With transition-state theory on ωB97M-V//r2SCAN+rVV10 with a CCSD(T) cluster correction, we obtain for the reaction SiCl4(g) + H* → SiCl3* + HCl(g) (exchange with a surface group; the two bonds swap partners) at a surface Si atom on Si(110) surface covered with adsorbed hydrogen (1.25 nm² cell) (remark: not checked against measurements; another reaction may be faster) a lg(r/s⁻¹) per free surface site, gas → TS, 1 Torr, 400 °C of -18.4, a lg(r/s⁻¹) per free surface site, gas → TS, 1 Torr, 600 °C of -13.5, a lg(r/s⁻¹) per free surface site, gas → TS, 1 Torr, 800 °C of -10.4, a lg(r/s⁻¹) per free surface site, gas → TS, 1 Torr, 1000 °C of -8.3, a log10 k (s⁻¹) for barrier crossing from the adsorbed state, 400 °C of -9.8 and a log10 k (s⁻¹) for barrier crossing from the adsorbed state, 600 °C of -4.6.